C10H10N4 (P2_12_12, No. 18) was studied in r2SCAN+rVV10, where its valence-band separation Ev1 − Ev2 equals 0.13 eV. Within r²SCAN, Li4Sm3HoSe8 (R-3m) is found to have a valence-band separation Ev1 − Ev2 of 0.08 eV. Ag3Sc3TiS8 (R-3m) was studied in r²SCAN, where its valence-band separation Ev1 − Ev2 equals 0.00 eV. Within r2SCAN+rVV10, C12H8CaN2O6 (P21/c) is found to have a valence-band separation Ev1 − Ev2 of 0.00 eV. Within r²SCAN, Sr3CdF8 (I4/mmm, No. 139) is found to have a valence-band separation Ev1 − Ev2 of 0.00 eV. KZn2(BO3)Cl2 (R32, No. 155) was studied in r²SCAN, where its valence-band separation Ev1 − Ev2 equals 0.40 eV. Within r²SCAN, Sr3TbRhO6 (R-3c, No. 167) is found to have a valence-band separation Ev1 − Ev2 of 0.00 eV. Within r2SCAN+rVV10, BaCaMgSe3 (Cmcm, No. 63) is found to have a valence-band separation Ev1 − Ev2 of 0.03 eV. Within r2SCAN+rVV10, LiAlS3O6Cl4 (Pnma, No. 62) is found to have a valence-band separation Ev1 − Ev2 of 0.00 eV. Within r²SCAN, Ca3Co(CN)3 (P6_3/m, No. 176) is found to have a valence-band separation Ev1 − Ev2 of 0.00 eV. RbTlSe2 (I4/mcm, No. 140) was studied in r2SCAN+rVV10, where its valence-band separation Ev1 − Ev2 equals 0.00 eV. Within r2SCAN+rVV10, Rb5OBrCl2 (Immm) is found to have a valence-band separation Ev1 − Ev2 of 0.64 eV.